gaseous CHFBrI⁺, doublet, rearranged, cation of: bromofluoroiodomethane by ωB97X-D3(BJ) => interatomic distance d(C-H) 1.088 Å, interatomic distance d(C-F) 1.311 Å, interatomic distance d(C-Br) 1.927 Å, interatomic distance d(C-I) 2.140 Å